Calculated properties

r²SCAN run on W4N3 (I4/mmm), at 2 GPa finished: unit-cell parameter a = 4.237 Å, c = 8.654 Å, mass density = 16.62 g/cm³, average nearest-neighbor distance = 2.127 Å, shortest center-to-vertex distance in the N coordination polyhedron = 2.118 Å, maximum first-shell N–neighbour separation r_max = 2.163 Å
r²SCAN run on L10 MnGa (P4/mmm, #123) finished: density of states N(E) averaged over approximately EF ± 0.2 eV = 0.492 states/eV per atom, average Fermi velocity = 5.204 10⁵ m/s, degree of spin polarisation around EF = -22.13 %, maximum local spin moment = 2.981 Bohr magnetons
PBE run on TiCoGa5 (P4/mmm) finished: E_form = -0.33 eV per atom
SevenNet-l3i5 (machine-learned potential) run on PtAgGa4 (P4/mmm) finished: C11 = 87.26 GPa, C12 = 46.87 GPa, C13 = 59.96 GPa, C33 = 63.18 GPa, C44 = -25.71 GPa
PBE run on SrTiO3 (STO) (Imma, #74) finished: calculated energy band gap = 1.99 eV [measured: SrTiO3 (perovskite): band gap = 3.2 eV (indirect, approximate)]
AM05 run on Ruddlesden–Popper Sr3Ir2O7 (I4/mmm, #139) finished: density of states N(E) averaged over approximately EF ± 0.4 eV = 0.538 states/eV per atom
PW91 run on Cd3PAs (P-6m2) finished: density of states N(E) averaged over approximately EF ± 0.2 eV = 0.090 states/eV per atom
PBEsol run on rock-salt LaS (Fm-3m) finished: density of states N(E) averaged over approximately EF ± 0.2 eV = 0.547 states/eV per atom, average Fermi velocity = 7.216 10⁵ m/s